With DFT-r2SCAN, we obtain for FeNi4Zn2Sn [P4/mmm] (on the lattice of FeIr4Zn2Sn) a density of states within about 0.2 eV of the Fermi level of 0.831 states/eV per atom, a spin polarisation near the Fermi level of -52.34 % and a largest spin moment on one atom of 3.375 μB.
With r2SCAN-L, we obtain for tetragonal Sc₄FeZn [P4/mmm] (in the Ti₄FeZn lattice) a density of states within about 0.2 eV of the Fermi level of 1.076 states/eV per atom.
With DFT (LDA), we obtain for hexagonal ScPd₆In₂ [P-62m] a density of states within about 0.2 eV of the Fermi level of 0.412 states/eV per atom.
With DFT-PBEsol, we obtain for hexagonal SrAg₃Al₂ [P6/mmm] (-1.5% strain applied along the [0001] axis) a density of states within about 0.2 eV of the Fermi level of 0.494 states/eV per atom and a uniaxial stress, positive in tension of -1.478 GPa.
Calculations on Zr3Cu [Pm-3m] with DFT (LDA) yield a density of states within about 0.2 eV of the Fermi level of 1.270 states/eV per atom and a mean Fermi velocity of 2.870 10⁵ m/s.
Calculations on rhombohedral KLiHgAs [R3m] with DFT-HSE06 yield a density of states within about 0.2 eV of the Fermi level of 0.535 states/eV per atom and a mean Fermi velocity of 3.764 10⁵ m/s.
Calculations on tetragonal Hf₄MnRh₃ [P4/mmm] (+1.6% strain applied along the [110] axis) with DFT-PBEsol yield a density of states within about 0.2 eV of the Fermi level of 0.656 states/eV per atom, an energy relative to the unstrained cell of 1.331 meV/atom and a uniaxial stress, positive in tension of 1.512 GPa.
Calculations on hexagonal Sc₂InS [P6₃/mmc] with DFT-r2SCAN yield a density of states within about 0.2 eV of the Fermi level of 0.504 states/eV per atom, a shear modulus (Hill average) of 50.68 GPa, a Young's modulus (Hill average) of 126.0 GPa, an elastic constant C11 of 135.0 GPa, an elastic constant C12 of 42.14 GPa and an elastic constant C13 of 59.58 GPa.
Calculations on tetragonal TaCo₅Al₄ [P4/mmm] (pressure: 6 GPa) with DFT-r2SCAN yield a density of states within about 0.2 eV of the Fermi level of 0.330 states/eV per atom.
Calculations on orthorhombic Sc₂Ga₃ [Immm] with optPBE-vdW yield a density of states within about 0.2 eV of the Fermi level of 0.765 states/eV per atom.
Calculations on orthorhombic Cr₄CoNiB₄ [Pmmm] ((100) biaxial strain, ε = +2%) with DFT-r2SCAN yield a density of states within about 0.2 eV of the Fermi level of 0.662 states/eV per atom, an energy relative to the unstrained cell of 9.878 meV/atom and a mean in-plane stress, positive in tension of 8.893 GPa.
Calculations on FePt2Co6 [C2/m] with DFT-r2SCAN yield a density of states within about 0.2 eV of the Fermi level of 0.790 states/eV per atom, a spin polarisation near the Fermi level of -63.77 % and a largest spin moment on one atom of 2.978 μB.
With PBEsol+SOC, we obtain for orthorhombic RuPd₃Ni₂Si₃ [Amm2] a density of states within about 0.2 eV of the Fermi level of 0.500 states/eV per atom.
Calculations on In2Au4SbAs [I4/mmm] with DFT-HSE06 (remark: doubtful) yield a density of states within about 0.2 eV of the Fermi level of 0.305 states/eV per atom.
With rSCAN, we obtain for tetragonal Mo₂Ni [I4/mcm] ((001) biaxial strain, ε = +1.6%) a density of states within about 0.2 eV of the Fermi level of 1.024 states/eV per atom.
With DFT-PBEsol, we obtain for tetragonal Hf₅Mn₄Cu [P4/mmm] a density of states within about 0.2 eV of the Fermi level of 1.067 states/eV per atom, a spin polarisation near the Fermi level of -34.27 % and a largest spin moment on one atom of 0.869 μB.
Calculations on tetragonal TlAlPAs [I4₁md] (in the InAlPAs lattice) with LDA (VWN) yield a density of states within about 0.2 eV of the Fermi level of 0.367 states/eV per atom.
With DFT-PBEsol, we obtain for Ti3Ta2N4 [C2/m] (at 4 GPa) a density of states within about 0.2 eV of the Fermi level of 0.435 states/eV per atom, a shear modulus (Hill average) of 149.5 GPa, a Young's modulus (Hill average) of 384.8 GPa, a Poisson's ratio (Hill average) of 0.287, a longitudinal speed of sound in a polycrystal of 7.115 km/s and a transverse speed of sound in a polycrystal of 3.891 km/s.
Calculations on tetragonal Ti₂InSi [P4/mmm] (in the Ti₂InGa lattice) with HSE12s yield a density of states within about 0.2 eV of the Fermi level of 0.301 states/eV per atom and a mean Fermi velocity of 5.557 10⁵ m/s.
With LAK, we obtain for rhombohedral Co₂PtAl₄ [R-3m] a density of states within about 0.2 eV of the Fermi level of 0.391 states/eV per atom.
Calculations on orthorhombic Pt₄Co₂PdNi [Amm2] with DFT-HSE06 yield a density of states within about 0.2 eV of the Fermi level of 0.402 states/eV per atom, a spin polarisation near the Fermi level of -20.01 % and a largest spin moment on one atom of 2.446 μB.
With DFT-r2SCAN, we obtain for monoclinic Ca₃In₂Ge₄ [C2/m] a density of states within about 0.2 eV of the Fermi level of 0.126 states/eV per atom.
With v2-sregTM, we obtain for IrTa2Ge2 [C2/m] a density of states within about 0.2 eV of the Fermi level of 0.414 states/eV per atom.
Calculations on La2OsRhSi4 [Amm2] with MS0 yield a density of states within about 0.2 eV of the Fermi level of 0.396 states/eV per atom.
Calculations on tetragonal Sr₄CaZn [P4/mmm] with DFT-r2SCAN yield a density of states within about 0.2 eV of the Fermi level of 1.157 states/eV per atom, a shear modulus (Hill average) of 8.23 GPa, a Young's modulus (Hill average) of 21.04 GPa, an elastic constant C11 of 29.90 GPa, an elastic constant C12 of 5.43 GPa and an elastic constant C13 of 12.10 GPa.
Calculations on cubic Pd₂MnGa [Fm-3m] (pressure: 20 GPa) with DFT-r2SCAN (remark: doubtful: the average over energy may be far from the value at the Fermi level itself, and can even change the other way) yield a density of states within about 0.2 eV of the Fermi level of 0.407 states/eV per atom and a spin polarisation near the Fermi level of -19.92 %.
Calculations on orthorhombic HfAlGe [Cmcm] ((001) biaxial strain, ε = +0.75%) with vdW-DF-C09 yield a density of states within about 0.2 eV of the Fermi level of 0.420 states/eV per atom.
Calculations on W3N [P6322] (at 3 GPa) with DFT-PBEsol yield a density of states within about 0.2 eV of the Fermi level of 0.524 states/eV per atom.
With DFT-r2SCAN, we obtain for tetragonal CoRuCuAl₂ [P4mm] (+5.4% shear, axes [001] and [100]) a density of states within about 0.2 eV of the Fermi level of 0.658 states/eV per atom, an energy relative to the unstrained cell of 15.31 meV/atom and a shear stress of 7.363 GPa.
Calculations on IrCo3Ag [R3m] with DFT-PBEsol (remark: doubtful) yield a density of states within about 0.2 eV of the Fermi level of 1.227 states/eV per atom.
Calculations on monoclinic Hf₂Ti₄PdSb [Pm] with DFT-r2SCAN yield a density of states within about 0.2 eV of the Fermi level of 0.911 states/eV per atom.
Calculations on tetragonal V₅Nb₃ [P4/mmm] (in the V₅Mo₃ lattice) with OFR2 yield a density of states within about 0.2 eV of the Fermi level of 1.504 states/eV per atom.